First-principles data

| crystal | case | method | remark | surface-normal component of the infrared intensity per cell [km/mol] |
|---|---|---|---|---|
| SiO2(101) (α-cristobalite, 4.9 single silanols/nm²) | band of the bend of OH bonded to Si (mixed with the Si-O stretch of OH bonded to Si; motion of the slab's own bonds; the 3rd highest in wavenumber of 3 such; one mode per cell) at the reacting site after the step Hf-O-H* + ZnEt2 → Hf-O-ZnEt* + C2H6 (earlier: HfCl4 binds at O-H and loses Cl as HCl, then H2O replaces the grafted group's Cl with OH, releasing HCl (three times)), slab model with a cell area of 1.6 nm² | rev-vdW-DF2 | not checked against measurements; the product may have lower forms | 58 |
| Si(100)-(2×1), with one NH2 and one H on each dimer, and every NH2 on the same side of the row | band of the antisymmetric N-H stretch of NH2 bonded to Si (4 modes per cell), 1.2 nm² cell | r2SCAN+rVV10 | not checked against measurements | 3.8 |
| diamond(111), with one H on each top C atom | band of the antisymmetric deformation of CH3 bonded to N (mixed with the umbrella of CH3 bonded to N; 12 modes per cell) at the reacting site after the step C-H* + Hf(NMe2)4 → C-Hf(NMe2)3* + HNMe2, 0.9 nm² cell | r2SCAN+rVV10 | not checked against measurements; the product may have lower forms | 18 |
| pristine Ru(0001) | band of the antisymmetric W-F stretch of F bonded to Ru and W (one mode per cell) at the reacting site before the step WF4* → WF3* + F* (earlier: WF6 dissociates at its bond to F, then the fragment gives F to the face), slab model with a cell area of 1.0 nm² | rev-vdW-DF2 | not checked against measurements | 0.0 |